Calculated properties

r²SCAN+rVV10 run on trigonal Cs2PtC2(10-10) covered by tetragonal LaOF(100) finished: work per unit area to separate the interface into two free surfaces = 0.693 J/m2, shortest nearest-neighbor distance across the interface = 2.80 Å, interface dipole potential step ΔV = 1.40 eV